Q: What does PET-OMat-S (machine-learned potential) give for In3Al3P2As4 in Cm, no. 8?
A: The formation energy from the elements is -0.35 eV atom⁻¹.

Task: estimate the PBE+D2 result for InGaY2N4 in P-42m, no. 111 (remark: doubtful: it includes the strain energy of another functional's geometry).
Answer: formation energy from the elements -0.81 eV atom⁻¹